{"compound": "tetragonal MgPd5Te", "space_group": "P4/mmm", "method": "optB86b-vdW", "calculated band gap Eg [eV]": 0.00}
{"compound": "cubic TiAuGa", "space_group": "F-43m", "method": "hybrid DFT (HSE06)", "calculated band gap Eg [eV]": 0.98}
{"compound": "alpha-Ga4GeO8", "space_group": "C2/m", "method": "DFT (PBEsol)", "calculated band gap Eg [eV]": 2.27}
{"compound": "CsFeF6", "space_group": "R-3m", "method": "B3LYP", "calculated band gap Eg [eV]": 4.12}
{"compound": "orthorhombic MgYAl4", "space_group": "Immm", "method": "DFT (PBEsol)", "calculated band gap Eg [eV]": 0.00}
{"compound": "orthorhombic Ba4SSe3", "space_group": "Pmmm", "method": "hybrid DFT (HSE06)", "calculated band gap Eg [eV]": 2.86}
{"compound": "rhombohedral BeCd3STe3", "space_group": "R3m", "method": "hybrid DFT (HSE06)", "calculated band gap Eg [eV]": 1.22}
{"compound": "Cs2HgTe", "space_group": "Fm-3m", "method": "rMS-RPBEl", "calculated band gap Eg [eV]": 2.07}
{"compound": "orthorhombic HfRhNiCu", "space_group": "Pmmm", "system": "+1.6% biaxial strain parallel to (001), zero out-of-plane strain", "method": "hybrid DFT (HSE06)", "calculated band gap Eg [eV]": 0.00}
{"compound": "tetragonal AgTlTe", "space_group": "P4/nmm", "method": "B1WC", "calculated band gap Eg [eV]": 1.14}
{"compound": "rhombohedral MoW2B6", "space_group": "R-3m", "method": "hybrid DFT (HSE06)", "calculated band gap Eg [eV]": 0.00}
{"compound": "LiH3N3C3O3Cl", "space_group": "R3m", "method": "DFT (PBEsol)", "calculated band gap Eg [eV]": 4.65}
{"compound": "hexagonal BN", "system": "P63/mmc starting geometry", "expt.": "band gap = 6.0 eV (hexagonal (α-BN), approximate)", "method": "LMBJ", "calculated band gap Eg [eV]": 6.03}
{"compound": "ZnPd2In", "space_group": "Fm-3m", "method": "DFT (PBEsol)", "calculated band gap Eg [eV]": 0.00}
{"compound": "VCrNbC3", "space_group": "C2", "method": "HSE12s", "calculated band gap Eg [eV]": 0.00}
{"compound": "hexagonal CuAl2Si", "space_group": "P6_3/mmc", "method": "hybrid DFT (HSE06)", "calculated band gap Eg [eV]": 0.00}
{"compound": "Mn6InGaC2", "space_group": "Fm-3m", "system": "+1% uniaxial strain along [001]", "method": "HISS", "calculated band gap Eg [eV]": 0.00}
{"compound": "orthorhombic Fr2CsRbPt2H4", "space_group": "Amm2", "method": "hybrid DFT (HSE06)", "calculated band gap Eg [eV]": 1.97}
{"compound": "tetragonal CuCd2GaSe4", "space_group": "I-4", "method": "HSE12s", "calculated band gap Eg [eV]": 1.46}
{"compound": "hexagonal BP", "space_group": "P-6m2", "expt.": "BP (sphalerite): band gap = 2.1 eV (298 K, approximate)", "method": "GW (G₀W₀@HSE06)", "calculated band gap Eg [eV]": 1.28}
{"compound": "rhombohedral CaCN2", "space_group": "R-3m", "method": "WC", "calculated band gap Eg [eV]": 3.59}
{"compound": "trigonal In4NAs2Sb", "space_group": "P3m1", "method": "BEEF-vdW", "calculated band gap Eg [eV]": 0.00}
{"compound": "monoclinic Sc3BiSeTe5", "space_group": "Cm", "system": "(100) plane strained biaxially by -2%", "method": "vdW-DF2", "calculated band gap Eg [eV]": 0.82}
{"compound": "AlInGa4P2As4", "space_group": "C222", "method": "HSEsol", "calculated band gap Eg [eV]": 1.81}
{"compound": "tetragonal Rh3Ga2Al", "space_group": "P4/mmm", "method": "hybrid DFT (HSE06)", "calculated band gap Eg [eV]": 0.00}
{"compound": "triclinic TiAgF6", "space_group": "P-1", "method": "BLYP", "calculated band gap Eg [eV]": 0.24}
{"compound": "B11 TiAu", "space_group": "P4/nmm", "system": "+0.8% [001] uniaxial strain", "method": "HISS", "calculated band gap Eg [eV]": 0.00}
{"compound": "rhombohedral MgHgS2", "space_group": "R-3m", "system": "(0001) plane strained biaxially by +1%", "method": "WC", "calculated band gap Eg [eV]": 1.54}
{"compound": "hexagonal Sc4InGaN2", "space_group": "P-6m2", "method": "hybrid DFT (HSE06)", "calculated band gap Eg [eV]": 0.00}
{"compound": "cubic BiTe", "space_group": "Fm-3m", "method": "TM", "calculated band gap Eg [eV]": 0.00}
{"compound": "hexagonal YSH", "space_group": "P-6m2", "system": "(11-20) plane strained biaxially by -0.8%", "method": "hybrid DFT (HSE06)", "calculated band gap Eg [eV]": 2.47}
{"compound": "tetragonal TaW2Ti2", "space_group": "I4/mmm", "system": "constrained to the TaW2Mo2 lattice", "method": "r2SCAN+SOC", "calculated band gap Eg [eV]": 0.00}